compound & case & theory & remark & mean initial-state O 1s core-level shift (CLS) in binding energy vs. the same atoms without the defect [eV] \\
\hline
amorphous In-Ga oxide (In:Ga = 1:5) & 14 non-hydroxyl O atoms (those within 4 Å of the defect) at interstitial H (charge -1; as a hydroxyl; nearest metals Ga at 2.2 Å, Ga at 2.4 Å, In at 2.7 Å, In at 3.0 Å and Ga at 3.2 Å) & r2SCAN meta-GGA & not checked against measurements; a learned potential made the glass; metals trap two of the electrons, and in HSE06 such forms are almost never as stable as charge +1; includes a lasting rearrangement of the glass; without the cell's charged background, about 0.2 eV higher per unit of positive charge & -0.10 \\
amorphous Ga-Zn-O with Ga:Zn = 5:1 & 18 O atoms (those within 4 Å of the defect) at an O vacancy with one H 2.4 Å away (charge -1; as H on metal; the missing O was bonded to 3 Ga; the metals nearest to the vacant site are Ga at 1.5 Å, Ga at 1.7 Å, Ga at 2.1 Å, Ga at 3.1 Å and Zn at 3.4 Å) & r2SCAN meta-GGA & not checked against measurements; a learned potential made the glass; metals trap two of the electrons; without the cell's charged background, about 0.2 eV higher per unit of positive charge & -0.13 \\